Relaxed structures from a DFT study of Na on Ga's site in Ga3AlAs4 (P-43m)

They can include metastable forms and reference structures, such as a clean host or a free molecule. Learned potentials proposed many of the starting structures, and made any amorphous part.

A periodic cell (Al6As24Ga17Na, charge -1, net moment 1 μB), relaxed in DD-RSH-CAM:
48
Lattice="-5.6712 -5.6712 5.6712 -5.6712 5.6712 5.6712 -5.6712 0 -11.3425" pbc="T T T"
Ga -8.477 -0.039 -8.42
As -9.911 -1.483 -7.052
As -7.079 1.357 -7.057
As -9.912 4.187 -7.084
Al -5.705 -0.026 -5.656
Al -11.255 0.057 -5.719
Ga -8.467 2.745 -5.669
Ga -8.48 -2.922 -5.626
As -9.896 -4.326 -4.285
As -4.237 1.389 -4.268
As -7.081 -1.446 -4.214
As -9.902 1.406 -4.204
As -12.74 4.258 -4.241
Na -11.493 -2.639 -3.015
Ga -5.682 -2.837 -2.782
Ga -8.476 -0.017 -2.763
Ga -2.835 -0.017 -2.835
Ga -14.233 0.053 -2.763
Ga -11.326 2.83 -2.827
As -9.882 -1.364 -1.354
As -4.248 -1.416 -1.384
As -12.701 1.402 -1.403
As -7.037 1.439 -1.405
As -9.919 4.261 -1.407
Ga -8.515 -2.807 -0.003
Al -16.942 -0.04 0.011
Al -11.27 -0.003 0.03
Al -5.665 -0.003 0.019
Ga -8.507 2.83 -0.007
As -12.725 -1.444 1.394
As -7.08 -1.414 1.439
As -4.23 1.363 1.443
As -7.075 4.257 1.402
As -9.927 1.454 1.46
Ga -11.32 -2.849 2.802
Ga -14.17 -0.027 2.789
Ga -8.495 0.019 2.839
Ga -5.646 2.838 2.789
Ga -5.701 -2.823 2.871
As -9.934 -1.409 4.234
As -7.061 1.447 4.242
As -7.061 -4.309 4.267
As -12.773 1.393 4.272
Ga -8.553 -2.909 5.618
Al -11.34 0.008 5.669
Ga -8.485 2.841 5.697
As -7.389 -1.099 6.768
As -9.956 1.446 7.102

A periodic cell (Al6As24Ga17Na, charge +2), relaxed in DD-RSH-CAM:
48
Lattice="-5.6712 -5.6712 5.6712 -5.6712 5.6712 5.6712 -5.6712 0 -11.3425" pbc="T T T"
Ga -8.476 -0.019 -8.475
As -9.942 4.205 -7.062
As -7.119 1.378 -7.049
Ga -8.501 -2.893 -5.673
Al -11.263 0.017 -5.738
Al -5.687 -0.018 -5.689
Ga -8.511 2.784 -5.67
As -9.914 -4.251 -4.269
As -7.065 -1.479 -4.274
As -12.745 4.258 -4.251
As -9.95 1.389 -4.215
As -4.264 1.358 -4.243
Ga -8.417 0.01 -2.893
Ga -5.644 2.809 -2.855
Na -11.369 -2.404 -2.801
Ga -2.832 -0.047 -2.836
Ga -11.342 2.853 -2.833
As -12.73 1.386 -1.453
As -4.251 -1.438 -1.413
As -7.055 1.428 -1.399
As -9.928 4.258 -1.425
As -9.575 -1.131 -1.058
Ga -8.455 -2.972 0.047
Al -16.988 0.001 0.029
Al -5.661 -0.023 -0.012
Ga -8.509 2.844 -0.031
Al -11.402 0.028 0.071
As -12.766 -1.465 1.426
As -7.074 -1.401 1.425
As -9.9 1.434 1.421
As -4.264 1.361 1.431
As -7.084 4.229 1.418
Ga -5.701 -2.869 2.843
Ga -14.214 -0.002 2.794
Ga -8.502 0 2.831
Ga -5.656 2.822 2.808
Ga -11.345 2.817 2.869
As -7.075 -4.313 4.243
As -4.248 -1.477 4.237
As -9.937 -1.403 4.234
As -12.742 1.355 4.239
As -7.103 1.426 4.254
Ga -8.556 -2.963 5.611
Al -11.346 -0.029 5.68
Ga -8.492 2.844 5.696
As -7.425 -1.135 6.731
As -9.954 1.431 7.062
Ga -8.589 0.019 8.553

A periodic cell (Al6As24Ga17Na, charge +2), relaxed in DD-RSH-CAM with forces of up to 0.10 eV/Å left:
48
Lattice="-5.6712 -5.6712 5.6712 -5.6712 5.6712 5.6712 -5.6712 0 -11.3425" pbc="T T T"
As -7.303 1.177 -6.892
Ga -8.47 -2.808 -5.697
Al -5.615 -0.048 -5.631
Ga -8.557 2.856 -5.634
As -9.767 -4.423 -4.403
As -4.246 1.409 -4.251
As -7.07 -1.441 -4.238
As -9.947 1.411 -4.226
Ga -8.427 0.059 -2.876
Na -11.396 -2.735 -2.751
Ga -2.832 -0.022 -2.844
Ga -11.345 2.853 -2.83
As -4.243 -1.413 -1.412
As -12.742 1.416 -1.431
As -7.049 1.447 -1.41
As -9.918 4.243 -1.415
As -9.681 -1.188 -1.193
Ga -8.449 -2.901 0.035
Al -5.668 -0.007 -0.02
Al -11.375 0.052 0.048
Ga -8.495 2.835 -0.006
As -12.734 -1.443 1.409
As -7.069 -1.394 1.421
As -9.905 1.436 1.428
As -4.273 1.406 1.4
As -7.082 4.259 1.406
Ga -11.306 -2.836 2.832
Ga -5.697 -2.847 2.829
Ga -2.887 -0.058 2.77
Ga -8.494 0.006 2.828
Ga -5.678 2.835 2.805
Ga -14.138 -0.046 2.871
Ga -11.324 2.829 2.866
As -7.088 -4.268 4.24
As -9.929 -1.39 4.231
As -7.09 1.435 4.242
As -4.267 4.239 4.244
As -4.276 -1.441 4.256
As -12.73 1.391 4.256
Ga -8.551 -2.889 5.615
Al -5.629 0.045 5.627
Al -5.719 5.639 5.642
Al -11.333 -0.014 5.677
Ga -8.508 2.829 5.668
As -7.303 -1.209 6.871
As -9.951 1.436 7.074
As -7.086 4.238 7.078
Ga -8.567 0.053 8.541

A periodic cell (Al6As24Ga17Na, charge +4), relaxed in DD-RSH-CAM:
48
Lattice="-5.6712 -5.6712 5.6712 -5.6712 5.6712 5.6712 -5.6712 0 -11.3425" pbc="T T T"
As -7.386 1.105 -6.782
Ga -8.448 -2.785 -5.727
Al -11.295 0.043 -5.701
Al -5.559 -0.026 -5.623
Ga -8.58 2.872 -5.604
As -9.672 -4.503 -4.519
As -7.074 -1.42 -4.259
As -9.966 1.401 -4.194
Ga -8.443 0.041 -2.866
Na -11.356 -2.899 -2.79
Ga -2.824 -0.014 -2.841
Ga -11.351 2.882 -2.823
As -12.739 1.399 -1.456
As -4.24 -1.388 -1.414
As -7.059 1.444 -1.398
As -9.912 4.249 -1.421
As -9.685 -1.195 -1.176
Ga -8.451 -2.902 0.036
Al -11.387 0.047 0.037
Al -5.67 -0.003 -0.016
Al -0.084 -0.02 -0.045
Ga -8.489 2.844 -0.012
As -9.909 -4.238 1.444
As -12.727 -1.451 1.41
As -7.072 -1.368 1.425
As -9.893 1.439 1.408
As -4.288 1.427 1.417
As -7.09 4.266 1.413
Ga -2.881 -0.035 2.749
Ga -5.696 -2.841 2.8
Ga -8.504 0.01 2.832
Ga -5.706 2.837 2.816
Ga -11.31 -2.841 2.856
Ga -14.129 -0.032 2.889
Ga -11.293 2.836 2.861
As -7.087 -4.239 4.227
As -9.936 -1.374 4.237
As -12.722 1.421 4.243
As -4.281 -1.435 4.256
As -7.113 1.429 4.263
As -4.26 4.241 4.256
Ga -8.546 -2.897 5.622
Al -11.341 -0.009 5.679
Ga -8.516 2.841 5.67
As -7.305 -1.217 6.863
As -9.951 1.444 7.059
As -7.089 4.244 7.082
Ga -8.566 0.039 8.524

A periodic cell (Al6As24Ga17Na, charge +1, net moment 1 μB), relaxed in DD-RSH-CAM with forces of up to 0.13 eV/Å left:
48
Lattice="-5.6712 -5.6712 5.6712 -5.6712 5.6712 5.6712 -5.6712 0 -11.3425" pbc="T T T"
As -9.906 -1.473 -7.076
As -7.274 1.172 -6.89
Ga -8.525 -2.923 -5.635
Al -5.589 -0.078 -5.643
Ga -8.549 2.854 -5.644
As -7.071 -1.469 -4.274
As -12.721 4.24 -4.287
As -9.99 -4.208 -4.194
As -9.944 1.398 -4.235
As -4.237 1.391 -4.248
Ga -8.418 0.027 -2.894
Ga -5.653 -2.835 -2.802
Ga -2.814 -0.029 -2.837
Ga -11.349 2.836 -2.825
Na -11.512 -2.546 -2.664
As -4.237 -1.419 -1.404
As -12.749 1.403 -1.426
As -7.038 1.426 -1.424
As -9.889 4.239 -1.447
As -9.649 -1.189 -1.166
Ga -8.426 -2.917 0.041
Al -16.958 0.026 0.029
Al -11.368 0.042 0.044
Al -5.661 -0.017 -0.009
Ga -8.492 2.822 -0.025
As -12.756 -1.426 1.402
As -7.064 -1.411 1.428
As -9.911 1.438 1.425
As -4.259 1.394 1.411
As -7.078 4.246 1.39
Ga -11.326 -2.835 2.799
Ga -5.683 -2.842 2.845
Ga -2.856 -0.083 2.772
Ga -14.204 0.025 2.775
Ga -8.502 -0.005 2.824
Ga -5.664 2.843 2.802
As -7.058 -4.295 4.248
As -9.936 -1.416 4.222
As -12.739 1.377 4.229
As -7.08 1.427 4.221
As -4.266 4.245 4.249
Ga -8.548 -2.915 5.592
Al -5.61 0.034 5.593
Al -11.336 -0.014 5.659
Ga -8.488 2.823 5.668
As -7.33 -1.188 6.804
As -9.951 1.435 7.067
Ga -8.56 0.041 8.531
